crystal & symmetry & system & functional & remark & ionization potential [eV] \\
\hline
Y3NbO7 & P-1 & (-112) surface, ending in O over O and O, from the bulk band edges & r²SCAN & - & 6.65 \\
I-copper tungsten sulfide(001) & - & terminated by 2 S, with Cu$_2$W beneath, from the bulk band edges & HSE & - & 6.31 \\
calcite-type chromium borate(01$\bar{1}$2) & - & terminated by a half layer of BO, with O beneath, from the bulk band edges & HSE & - & 8.80 \\
Co(BF$_4$)F(100) & C2/c, #15 & F-terminated, with F and CoBF beneath, from the bulk band edges & HSE & - & 8.42 \\
YBiO4 & C2/c & (021) surface, ending in half a plane of O over O, half a plane of O and O, from the bulk band edges & r²SCAN & - & 6.58 \\
C$_{28}$H$_{28}$Br$_2$Cd$_2$N$_4$O$_{10}$(101) & P$\bar{1}$, #2 & terminated by a half layer of H, with H, O, H, a half layer of H and 2 H beneath, from the bulk band edges & r2SCAN+rVV10 & - & 5.81 \\
Ba3Si2B6O16 & P-1 & (121) surface, ending in O over O and SiB2O5, from the bulk band edges & r²SCAN & - & 6.76 \\
laurionite-type barium hydroxide iodide(001) & - & I-terminated, with H beneath, from the bulk band edges & HSE & - & 6.75 \\
MgMo$_2$O$_7$ (magnesium dimolybdate) & P2$_1$/c, #14 & (001) slab, O-terminated, with a half layer of O and Mo beneath, from the bulk band edges & HSE & - & 10.03 \\
Ba$_4$TiP$_4$(100) & P$\bar{4}$3n, #218 & terminated by 2 Ba, with 2 P (out of Ba$_4$P$_2$), Ti, Ba$_4$P$_2$, 2 Ba, 2 P, 4 P, 2 Ba, 3 Ti, 2 Ba and 6 P beneath, from the bulk band edges & r2SCAN+rVV10 & - & 2.42 \\
δ-strontium metasilicate(011) & - & O-terminated, with Sr beneath, from the bulk band edges & r²SCAN & - & 6.48 \\
ordered CdTe$_{0.5}$Se$_{0.25}$S$_{0.25}$(001) & I$\bar{4}$2m, #121 & terminated by a half layer of Cd, with 2 Te beneath, from the bulk band edges & r2SCAN+rVV10 & - & 5.35 \\
Ca$_2$SnO$_2$S$_2$(111) & C2/m, #12 & O-terminated, with S beneath, from the bulk band edges & HSE & - & 5.82 \\
KEuPdO$_3$(201) & C2/m, #12 & O-terminated, with Eu beneath, from the bulk band edges & HSE & - & 5.11 \\
Sc$_2$VO$_4$(AsO$_4$) & I$\bar{4}$m2, #119 & (101) slab, Sc-terminated, with 2 O, O and OAs beneath, from the bulk band edges & r²SCAN & - & 7.04 \\
BaTm$_2$S$_4$(101) & Pnma, #62 & S-terminated, with Tm beneath, from the bulk band edges & r2SCAN+rVV10 & 4f levels left out & 6.07 \\